Simulation summary

1. Rb2NaMnH6 in P-3m1, #164, (11-20) facet, 8.9 Å thin film: rev-vdW-DF2 maximum site-projected spin moment 2.175 Bohr magnetons
2. Ta2WMn in P4/mmm, (110) surface, 6.6 Å film: PBEsol WF 4.79 eV
3. perovskite SrIrO3 in Pnma, (100) surface, 8.4 Å film: r2SCAN (remark: doubtful: the cells may differ in a second way, such as a distortion that only some of them made, so their differences needn't come from the stated change) surface energy 1.36 J m⁻²
4. chalcopyrite silver gallium selenide in I-42d, #122, Ru-for-Ga substitution (Ru_Ga), sublattice concentration 1/10: TASK total spin magnetic moment of the cell 1 Bohr magnetons, maximum site-projected spin moment 0.818 Bohr magnetons